Calculated properties

## HfO₄Zr in Pc, fluorine on the oxygen site next to tungsten on the hafnium site, polar orthorhombic phase, Hf and Zr in alternate (001) planes, charge +1, spin 1, on the O site with 2 Hf and 1 Zr at a mean 2.11 Å, about C1 symmetry, nucleus: Zr with 7 O at 2.03 to 2.29 Å, 3.38 Å from the atom with the most spin
DD-PBE0 on HSE06 geometries results
remark: hardly checked against measurements for such a metal; the isotropic part is numerically unsure by about 3 MHz; the isotropic part lacks core polarization
isotropic component of the ⁹¹Zr hyperfine tensor: -8.15 MHz

## NH₂/NH-terminated amorphous Si₃N₄ (4.3 NH₂/nm², 4.3 NH/nm²), band of the rock of CH3 bonded to Si (the highest in wavenumber of 4 such; 3 modes per cell) at the reacting site after the step N-H* + SiMe3(NMe2) → N-SiMe3* + HNMe2, simulation cell of 1.2 nm²
rev-vdW-DF2 results
remark: not checked against measurements; one small patch, and a learned potential made the glass; the product may have lower forms
IIR per cell (E ⊥ surface): 69 km/mol

## In₂O₃ (cubic, Ia-3) with a substitutional Ti content of 4.8×10²⁰/cm³ (1.56% of In lattice sites), periodically repeated neutral dopants, site with 6 O neighbors and point symmetry 2, r2SCAN lattice constants of the pristine host, no SOC
TASK on r2SCAN geometries results
remark: the same calculation in HSE06 missed its lab check; another form is close in energy, and other methods may prefer it
BM shift (undoped host, RBA, same electron density n): 0.768 eV
optical mass m_opt of the unperturbed host bands filled to the same electron concentration: 0.345 m_e
rigid-band unscreened plasma energy of the pristine host at equal electron density: 1.38 eV

## dissociation of adsorbed Ta(CH₃)₃Cl₂ into adsorbed Ta(CH₂)(CH₃)₂Cl₂ and H on the I-covered, Si-terminated TaSi₂(101̄2) surface (6.5 I nm⁻²), A = 1.53 nm²
optB88-vdW//rev-vdW-DF2 results
remark: the same calculation in rev-vdW-DF2 missed its lab check on clean surfaces' barriers; the surface itself rearranges; the layer rearranges into a higher form than its reference, and a lower one may exist; the search may have missed a lower arrangement of the layer; it binds differently on the clean surface
transition-state destabilisation relative to the clean surface, both energies referenced to the gas (positive = less stable): 2.38 eV